DFT results

Calculations on CH3CH2I(ads) → C2H5(ads) + I(ads) on Ru(0001) with 1.3 nm⁻² of preadsorbed 2,3-dimethylbutadiene (1.59 nm² cell, dmbd: 2,3-dimethylbutadiene) with r2SCAN+rVV10//rev-vdW-DF2 (remark: the same calculation in rev-vdW-DF2 missed its lab check on clean surfaces' barriers; further bonds break past the saddle) yield a transition-state energy relative to the adsorbed reactant of 0.19 eV and a reverse activation barrier from the separately adsorbed products of 1.90 eV. With optB88-vdW//rev-vdW-DF2, we obtain for the elementary step CH3OH* → CH3O* + H* on C6H6-covered Mo(110) with 1.7 preadsorbed C6H6 per nm² (1.75 nm² surface supercell) (remark: the same calculation in rev-vdW-DF2 missed its lab check on clean surfaces' barriers) a transition-state energy relative to the adsorbed reactant of 0.33 eV and a reverse activation barrier from the separately adsorbed products of 1.88 eV. Calculations on ring opening of adsorbed cyclo[C(CH)CCCCH(O)] to CHC(C)CH(O)CC* on Ir(100) with optB88-vdW//rev-vdW-DF2 (remark: the same calculation in rev-vdW-DF2 missed its lab check) yield a transition-state energy relative to the adsorbed reactant of 0.76 eV.